Computed values

Within PBEsol, V$_4$MoPt$_5$ (space group P4/mmm) is found to have a lowest optical phonon at the zone centre (negative if imaginary) of 53.39 cm⁻¹.
Within PBEsol, Co$_2$PtNi$_2$ (space group I4/mmm) is found to have a lowest optical phonon at the zone centre (negative if imaginary) of 100.4 cm⁻¹.
Within PET-OMat-S (machine-learned potential), LaNi4In6 (space group I-42m) is found to have a lowest optical phonon at the zone centre (negative if imaginary) of 48.70 cm⁻¹.
FeCo$_3$Ni$_8$ (space group P$\bar{3}$1m) was studied in PET-OMat-S (machine-learned potential), where its lowest optical phonon at the zone centre (negative if imaginary) equals 103.9 cm⁻¹.